Si(100)-(2×1), with one H on each dimer atom, etch step (*O)2(*SiH)SiF + HF(g) → (*O)(*SiH)SiF2 + *OH (HF breaking the Si-O back bond; O inserted in two of its back bonds), 1.18 nm² cell by HSE06-D3(BJ)//r2SCAN+rVV10 (remark: its k-points omit Γ, so the gap may be too wide) → calculated electronic band gap of the thin slab prior to the step, with surface states included 2.24 eV, vacuum-referenced highest occupied eigenvalue of the slab prior to the step -5.83 eV, vacuum-aligned LUMO level of the starting slab -3.59 eV, calculated band gap of the thin slab with adsorbed products, including surface states 2.28 eV
(2×1)-reconstructed Si0.5Ge0.5(100) surface with each dimer atom terminated by one hydrogen atom, etch step F2(g) → F (on the site's neighbour Ge) + F (on the site's neighbour Ge), with the surface's Ge-Ge parted (the first reaction of F2 near the Si-Ge back bond of (*Ge)(*GeH)(*Si)SiH), at a site with one Si that starts bonded to H at 1.49, Si at 2.36, Ge at 2.40 and Ge at 2.45 Å, 1.22 nm² cell by HSE06-D3(BJ)//r2SCAN+rVV10 (remark: its k-points omit Γ, so the gap may be too wide; one random arrangement of the alloy) → calculated electronic band gap of the thin slab prior to the step, with surface states included 2.07 eV, vacuum-referenced highest occupied eigenvalue of the slab prior to the step -5.26 eV, vacuum-aligned LUMO level of the starting slab -3.19 eV
clean Si(001)-2×1, strained by +1.5% in its plane, neutral C atom on Si's site, 2.44 nm² surface cell by HSE06-D3(BJ)//r2SCAN+rVV10 (remark: its k-points omit Γ, so the gap may be too wide) → calculated gap of the thin slab with its surface states (with C in the top atomic layer) 0.78 eV, highest occupied level of the slab (with C in the top atomic layer, relative to vacuum) -5.34 eV, lowest unoccupied level of the slab (with C in the top atomic layer, relative to vacuum) -4.56 eV, calculated gap of the thin slab with its surface states (with C in the second atomic layer) 0.64 eV, highest occupied level of the slab (with C in the second atomic layer, relative to vacuum) -5.36 eV, lowest unoccupied level of the slab (with C in the second atomic layer, relative to vacuum) -4.72 eV
amorphous Si2N2O with 1.7 NH2, 3.4 OH and 3.4 NH per nm², etch step (*NH)2(*O)Si(OH) + HF(g) + HF(g) → (*NH)(*O)SiF(OH) + *NH2 + HF(g) (HF breaking the Si-N back bond, with a second HF as the proton's relay), at the Si that starts bonded to O at 1.62, O at 1.66, N at 1.70 and N at 1.73 Å, whose 1.73 Å bond breaks, 1.18 nm² cell by HSE06-D3(BJ)//r2SCAN+rVV10 (remark: its edge-sharing tetrahedra may be unusually reactive; one patch of a glass that a learned potential made; one site of one small amorphous model; the surface is metastable, as it has a lower form) → calculated Eg (thin slab with surface states, after the step, any gaseous product desorbed) 5.09 eV, highest occupied orbital energy ε_HOMO of the slab relative to E_vac (post-step, any volatile product removed) -5.99 eV, lowest unoccupied orbital energy ε_LUMO of the slab relative to E_vac (post-step, any volatile product removed) -0.90 eV